Simulation summary

Q: What does rev-vdW-DF2 give for the reaction Al(iPr-amd)(C2H5)2* → Al(C2H5)2* + iPr-amd* on Al-terminated Ni2Al3(10-11) (iPr-amd: N,N'-diisopropylacetamidinate) (remark: this method puts whole depositions too far uphill)?
A: The energy of reaction with all species adsorbed separately is -0.43 eV.

Q: What does optB88-vdW//rev-vdW-DF2 give for the reaction Hf(NH2)CpCl3* → HfCpCl3* + NH2* on Hf/N-terminated HfN(100) (remark: this method puts whole depositions too far uphill)?
A: The energy of reaction with all species adsorbed separately is 0.10 eV.